Simulation summary

When tetragonal Cd2Pb3S5 (I4/mmm, tetragonal) (-1.5% biaxial strain in the (100) plane) is calculated with hybrid DFT (HSE06), the theoretical band-gap energy is 0.95 eV.

When cubic CoTa (Pm-3m, cubic) (-3% biaxial strain in the (001) plane) is calculated with SOGGA (remark: not the ground state), the mean in-plane stress (negative in compression) is 3.127 GPa.